Simulation summary

- ScNi9In2 (space group R-3m), Nb substituting for Sc, 1 in 4: DFT (r2SCAN) density of states within about 0.4 eV of the Fermi energy 0.931 states/eV per atom, spin polarization around the Fermi energy -34.66 %, total spin magnetic moment of the cell 11.33 μ_B, maximum local spin moment 0.468 μ_B
- WFePt2 (space group I4/mmm): hybrid DFT (HSE06) calculated band gap 0.0 eV
- Be2CuGaS4 (space group I-42m): DFT-PBEsol one-third of the trace of the high-frequency dielectric tensor 6.682, long-wavelength refractive index n_∞ averaged over polarisation directions 2.585, birefringence n_∥ − n_⊥ relative to the optic axis 0.023
- Pd14CuBi (space group Amm2), neutral Pd vacancy (site 5 of 7), 32-atom cell, from the pure elements: hybrid DFT (HSE06) (remark: doubtful: it includes the strain energy of another functional's geometry) formation energy E_f 1.3 eV
- Ba3SeF3 (space group R-3), Te_Se center, on 1 of 4 sublattice sites: hybrid DFT (HSE06) calculated widest gap in the density of states around E_F 2.365 eV, calculated gap between the highest occupied and lowest unoccupied levels 0.912 eV
- Fe5Ni6Si (space group C2/m), neutral Fe vacancy (next to 3 Fe, 8 Ni and 1 Si), 24-atom cell: DFT (r2SCAN) density of states within about 0.4 eV of the Fermi energy 0.629 states/eV per atom, spin polarization around the Fermi energy -48.88 %, total spin magnetic moment of the cell 33.3 μ_B, maximum local spin moment 3.175 μ_B
- NbWIrO9 (space group P3), neutral Nb interstitial, 36-atom cell: r²SCAN+SOC density of states within about 0.4 eV of the Fermi energy 0.306 states/eV per atom
- HfTi2Si2 (space group P4/mbm), (101) surface, 9.0 Å film: DFT-PBEsol density of states within about 0.2 eV of the Fermi energy 0.899 states/eV per atom
- ScPdSi (space group P-6m2), (11-20) facet, t_film = 8.4 Å: DFT (r2SCAN) work function φ 4.1 eV
- SrTiSb2 (space group R-3m): r²SCAN-L (remark: doubtful: it includes the strain energy of another functional's geometry) formation energy -0.8 eV per atom
- Ga2TeSe (space group C2/m), atomically thin sheet, layer count 3: rVV10 electron affinity χ 4.6 eV
- TaIr2Cu (space group I4/mmm): DFT (r2SCAN) density of states within about 0.2 eV of the Fermi energy 0.478 states/eV per atom, average Fermi velocity 5.697 10⁵ m/s
- Zr4NbZn5 (space group P4/mmm), (110) facet, t_film = 9.5 Å: r²SCAN+SOC (remark: doubtful: it includes the strain energy of another functional's geometry) γ_surf 1.7 J/m2
- Li2SrO2 (space group P-3m1): DFT-PBEsol G_Hill 53.43 GPa, VRH Young's modulus 132.3 GPa, second-order elastic constant C11 138.3 GPa, second-order elastic constant C12 43.22 GPa, second-order elastic constant C13 54.79 GPa, second-order elastic constant C33 184.1 GPa
- MgCdHg3S5 (space group R3m), Br substituting for S (next to 1 Cd and 3 Hg), 1 in 20: DFT (r2SCAN) unit cell dimension a 4.178 Å, cell length c 51.04 Å, average distance from the dopant site to its 4 nearest neighbors 2.908 Å, relative change in volume per atom 2.018 %
- InSb5Te9 (space group Cm), atomically thin sheet, 1-layer slab: HSE06+D3 calculated direct gap E_g,dir 1.067 eV